{"compound": "Cd1 Cs2 F6 Na1", "space_group": "No. 225", "system": "+2.4% biaxial strain in the (001) plane", "method": "WC", "calculated VBM–CBM gap [eV]": 0.00}
{"compound": "Co1 Mn2 Sn1", "space_group": "No. 216", "system": "-2% biaxial strain in the (111) plane", "method": "MS-PBEl", "calculated VBM–CBM gap [eV]": 0.00}
{"compound": "aluminium monotelluride", "space_group": "No. 225", "method": "LAK", "calculated VBM–CBM gap [eV]": 0.00}
{"compound": "Be4CdTe5", "space_group": "I-4m2", "system": "+0.8% uniaxial strain along [001]", "method": "hybrid DFT (HSE06)", "remark": "doubtful: the k-points may have missed a band edge, or a crossing of bands", "calculated VBM–CBM gap [eV]": 2.51}